Calculated properties

| compound | symmetry | case | method | remark | result |
|---|---|---|---|---|---|
| α-quartz SiO2(0001) with a geminal silanol density of 9.7 nm⁻² | - | etch step (*O)SiF3 + HCl(g) + H2O(g) → *OH + H2O(g) + SiClF3(g) (HCl breaking the last Si-O back bond, with H2O as the proton's relay; once the site has reacted with 1 HF), periodic slab with a lateral area of 1.44 nm² | r²SCAN+rVV10 | this method missed its lab check on barriers; a better way to the gas may need less; a proton is already shared or passed in the adsorbed state | overall barrier (largest rise from any state to a later one, desorption included) 1.86 eV |
| Sr-Ga compound SrGa2 | P6/mmm | r2SCAN-relaxed structure | r²SCAN + Boltzmann transport with a constant relaxation time | this method missed its lab check on Hall coefficients for a constant mean free path; the mean Hall coefficient's sign depends on the scattering that is assumed; so anisotropic that a polycrystal's value can lie far from the mean | ordinary weak-field Hall coefficient at 295 K (negative if electron-like) (field along a) -4.91 ×10⁻¹⁰ m³/C; ordinary weak-field Hall coefficient at 295 K (negative if electron-like) (field along c) 17.7 ×10⁻¹⁰ m³/C; ordinary weak-field Hall coefficient at 295 K (negative if electron-like) (averaged over directions) 2.62 ×10⁻¹⁰ m³/C |
| polar o-phase of ZrO2 (Pca2₁) | - | (111) film, -2% epitaxial strain | LDA | not checked against measurements | lattice constant a 5.168 Å; lattice constant b 4.981 Å; lattice constant c 4.998 Å |
| wurtzite AlN | P63mc | C substitutional on N adjacent to a Ge substitutional on Al (C_N–Ge_Al), lowest-energy configuration for each charge state | r²SCAN | not checked against measurements | transition level above valence band (0/-2) 4.78 eV; pressure coefficient of the transition level's height above the valence band (0/-2) 26 meV/GPa; pressure coefficient of the transition level's depth below the conduction band (0/-2) 17 meV/GPa |
| atomic B adsorbed on Ru(10-11) | - | - | optB88-vdW//rev-vdW-DF2 | the same calculation in rev-vdW-DF2 missed its lab check | formation energy (against BH3(g) and H2(g)) -2.01 eV |
| gas-phase dissociative electron attachment e⁻ + SiH3Ph → SiH2Ph⁻ + H | - | - | PBE0-D3(BJ)//ωB97X-D3(BJ) | not checked against measurements | thermochemical threshold energy at 0 K 2.22 eV |
| gas-phase dissociative ionization e⁻ + CpH → C5H5 (SMILES [C]1=CCC=C1) + H⁺ + 2 e⁻ | - | parent molecule: cyclopentadiene | PBE0-D3(BJ)//ωB97X-D3(BJ) | - | thermochemical threshold energy at 0 K 18.43 eV |
| gaseous Ni(CO)3(NCMe) | - | NCMe: acetonitrile | PBE0-D3(BJ) | - | Ni-C distance (centre to ligand) 1.787 Å; Ni-N distance (centre to ligand) 1.955 Å; intrinsic atomic orbital charge on the central Ni 0.66 e; Bader charge on the central Ni 0.54 e |